Calculated properties

With LDA, we obtain for layered hexagonal (held flat) Al0.75Sc0.25N with O on 6.25% of the anion sites and compensating vacancies on 2.08% of the cation sites (clamped to the wurtzite phase's (0001) plane at -3% biaxial strain, one quasi-random Al35Sc12N45O3 cell) (remark: not checked against measurements) a unit-cell parameter a of 3.107 Å and a c-axis lattice parameter of 4.556 Å.